Computed values

Q: What does r²SCAN give for BaLaAu2 (Pmn2_1)?
A: The quadrupole coupling size (La) is 46.6 MHz and the highest NQR line (La) is 9.98 MHz.

Q: What does r²SCAN give for Mg2Au5Al (Pbam)?
A: The mean interband ε2 from 800 to 2500 nm is 44.

Q: What does r²SCAN give for ScZrIrPt (F-43m) (remark: metallic, and in good metals electrons carry most of the heat)?
A: The bulk over shear modulus is 5.42, the longitudinal sound speed is 4.21 km/s, the transverse sound speed is 1.62 km/s, the mean sound speed is 1.84 km/s, the Debye temperature is 209 K and the minimum lattice thermal conductivity is 0.61 W/(m K).

Task: estimate the r²SCAN result for TaNbO2N2 (C2/m).
Answer: energy of formation -2.04 eV/atom